First-principles data

a-InGaZnO4 (6.9 OH/nm²), C atom (bonded to 3 H and In; C-In 2.20 Å) of intact adsorbed (3-dimethylaminopropyl)dimethylindium, adsorbed at an areal density of 0.86/nm² by r²SCAN on r²SCAN+rVV10 geometries (remark: one small patch, and a learned potential made the glass; the surface is metastable, as it has a lower form; partly dissociated, with a bond stretched by over 18%; a bond of the surface opens) → Bader atomic charge q(C) in the electronic ground state -0.35 e, Bader atomic charge q(C) in the core-hole final state, hole charge counted -1.20 e, adsorbate's uptake of Bader electrons in response to core ionisation (overstates the charge transfer) 0.11